{"formula": "BaAg2HfSe4", "sg": "I222, No. 23", "case": "(001) facet, 12.7 Å slab", "xc": "HSE", "electron affinity (EA) [eV]": 3.42}
{"formula": "Y3FeAl3Sn2", "sg": "P-62m, No. 189", "xc": "mBEEF", "D(E) averaged from about 0.2 eV below to about 0.2 eV above EF [states/eV per atom]": 0.334}